- α-cristobalite SiO2(101) with 4.9 single silanols per nm², band of the rock of CH3 bonded to Si (mixed with the antisymmetric Si-C stretch of CH3 bonded to Si; the 2nd highest in wavenumber of 3 such; 2 modes per cell) at the reacting site before the step O-SiMe3* + SiH(NMe2)3 → O-SiH(NMe2)2* + SiMe3(NMe2) (earlier: SiMe3(NMe2) binds at O-H and loses NMe2 as HNMe2), 1.6 nm² cell: r2SCAN+rVV10 (remark: such values missed their lab check in r2SCAN+rVV10) ν̃_harm of the band's lowest-wavenumber component 758 cm^-1, upper end of the band's harmonic frequency range 767 cm^-1